Formula & System & Theory & Remark & Result \\
\hline
reaction Ta(CH$_{3}$)$_{3}$Cl$_{2}$* → Ta(CH$_{2}$)(CH$_{3}$)$_{2}$Cl$_{2}$* + H* on Al-terminated Al$_{3}$Ta(110) precovered with 3.6 CH$_{3}$CH(CH$_{2}$)CH$_{3}$ per nm² & cell cross-section 1.4 nm^2 & r2SCAN+rVV10//rev-vdW-DF2 & the same calculation in rev-vdW-DF2 missed its lab check on clean surfaces' barriers; the layer rearranges into a higher form than its reference, and a lower one may exist & activation barrier from the adsorbed reactant 1.56 eV; energy of the transition state relative to the gas-phase reactant 1.05 eV \\
reaction Ir(EtCp)(cod)* → Ir(cyclo[C(CHCH3)CHCHCHCH])(cod)* + H* on Ir(211) precovered with 5.5 H per nm² & 1.82 nm² cell, cod: 1,5-cyclooctadiene & rev-vdW-DF2 & this method missed its lab check on clean surfaces' barriers; an adsorbate's ring lies on the surface, and has nearly left its metal & activation barrier from the adsorbed reactant 0.68 eV \\
reaction Pt(CH3)2(CO)2* → Pt(CH3)(CO)2* + CH3* on Si-terminated PtSi(011) (axes b < a < c) precovered with 17.7 Pt per nm² & cell cross-section 1.58 nm^2 & RPBE//rev-vdW-DF2 & an adsorbed state may be short-lived; it may split as it lands & activation barrier from the adsorbed reactant 0.54 eV \\
CH$_{3}$CNCH$_{2}$* dissociation to CH$_{3}$CN* and CH$_{2}$* on the mixed Ni/Si termination of NiSi(010) (b < a < c setting) & - & rev-vdW-DF2 & this method missed its lab check & activation barrier from the adsorbed reactant 1.15 eV \\
reaction HI* → H* + I* on Rh(111) precovered with 2.5 Me-amd per nm² & 1.57 nm² cell, Me-amd: N,N'-dimethylacetamidinate & r2SCAN+rVV10//rev-vdW-DF2 & the same calculation in rev-vdW-DF2 missed its lab check on clean surfaces' barriers; the saddle is mainly another motion than the bond's breaking; the slab's lower magnetic state isn't used & activation barrier from the adsorbed reactant 0.03 eV; reverse activation barrier from the separately adsorbed products 2.31 eV \\
reaction Ru(C6H6)(chd)* → Ru(chd)* + C6H6* on Ru(0001) precovered with 7.5 CO per nm² & 1.59 nm² cell, chd: 1,3-cyclohexadiene & RPBE//rev-vdW-DF2 & the path may rise further; only an estimate, as no saddle converged; the reactant is unbound in this method, so this means little & activation barrier from the adsorbed reactant 1.05 eV \\
reaction Mo(cyclo[CCHCHCHCH])(Cp)* → Mo(Cp)* + cyclo[CCHCHCHCH]* on Mo/Si-terminated tetragonal MoSi2(110) & - & rev-vdW-DF2 & this method missed its lab check; an adsorbate's ring lies on the surface, and has nearly left its metal; the saddle has no imaginary mode on a rigid slab & activation barrier from the adsorbed reactant 0.82 eV \\
the reaction NO* → N* + O* on Al/Cu-terminated η2-CuAl(001) (axes b < c < a) & - & rev-vdW-DF2 & this method missed its lab check & activation barrier from the adsorbed reactant 0.16 eV \\
reaction RuH$_{2}$(PF$_{3}$)$_{4}$* → RuH(PF$_{3}$)$_{4}$* + H* on Al-terminated RuAl(100) precovered with 4.3 C$_{2}$H$_{5}$ per nm² & cell cross-section 1.61 nm^2 & optB88-vdW//rev-vdW-DF2 & the same calculation in rev-vdW-DF2 missed its lab check on clean surfaces' barriers; an adsorbed state may be short-lived; only a state on top of the layer, and a chemisorbed one may have been missed; the program warned about an electronic state & activation barrier from the adsorbed reactant 1.21 eV \\
reaction Al(N(CH3)2)2(dmap)* → Al(N(CH3)2)(dmap)* + N(CH3)2* on Al-terminated Ni2Al3(10-11) & dmap: 1-dimethylamino-2-propoxide & rev-vdW-DF2 & this method missed its lab check; the barrier may be far too high, as the path may not begin at the reactant's lowest pose & activation barrier from the adsorbed reactant 1.05 eV; energy of the transition state relative to the gas-phase reactant -1.99 eV \\
loss of CO from adsorbed Co(CO)$_{3}$(NO), giving Co(CO)$_{2}$(NO)* and CO*, on Si-terminated CoSi$_{2}$(111) already carrying 3.6 CO per nm² & cell cross-section 1.12 nm^2 & rev-vdW-DF2 & this method missed its lab check on clean surfaces' barriers & activation barrier from the adsorbed reactant 0.49 eV \\
the reaction SiH2I2* → SiHI2* + H* on Si-terminated TaSi2(10-12) precovered with 7.9 CH3 per nm² & 1.53 nm² cell & RPBE//rev-vdW-DF2 & the surface itself rearranges; an adsorbed state may be short-lived; it may split as it lands; the layer has a lower arrangement that the search missed; the saddle is mainly another motion than the bond's breaking; the reactant is unbound in this method, so this means little & activation barrier from the adsorbed reactant 1.45 eV \\
SiHI$_{2}$* → SiI$_{2}$* + H* on Si/Ti-terminated Ti$_{5}$Si$_{3}$(0001) & - & rev-vdW-DF2 & this method missed its lab check; the program warned about an electronic state & activation barrier from the adsorbed reactant 0.34 eV \\
the reaction NiCp(NO)* → Ni(NO)* + (Cp)* on Al/Ni-terminated NiAl(110) precovered with 6.4 CH3 per nm² & 0.94 nm² cell & r2SCAN+rVV10//rev-vdW-DF2 & the same calculation in rev-vdW-DF2 missed its lab check on clean surfaces' barriers; a lower path may have been missed; only an estimate, as no saddle converged & activation barrier from the adsorbed reactant 2.74 eV; energy of the transition state relative to the gas-phase reactant 0.81 eV \\
Cu(acac)2* ⟶ Cu(acac)* + acac* over Al-terminated θ-CuAl$_{2}$(001) at a precoverage of 2.7 CH$_{3}$CH(CH$_{2}$)CH$_{3}$ nm⁻² & 1.83 nm² cell, acac: acetylacetonate & optB88-vdW//rev-vdW-DF2 & the same calculation in rev-vdW-DF2 missed its lab check on clean surfaces' barriers; the surface itself rearranges; the layer rearranges into a higher form than its reference, and a lower one may exist; it may split as it lands; the search may have missed a lower arrangement of the layer & activation barrier from the adsorbed reactant 0.33 eV \\
CH$_{3}$C(C)CH$_{2}$* → CH$_{3}$C(C)CH* + H* on the Si-terminated Mo$_{5}$Si$_{3}$(110) surface & - & optB88-vdW//rev-vdW-DF2 & the same calculation in rev-vdW-DF2 missed its lab check & activation barrier from the adsorbed reactant 1.34 eV \\